When YbCu₄In (F4̄3m, #216) is calculated with r2SCAN (remark: metallic, and in good metals electrons carry most of the heat), the bulk over shear modulus is 2.16, the longitudinal sound speed is 4.22 km/s, the transverse sound speed is 2.26 km/s, the mean sound speed is 2.52 km/s, the Debye temperature is 303 K and the minimum lattice thermal conductivity is 0.79 W/(m K).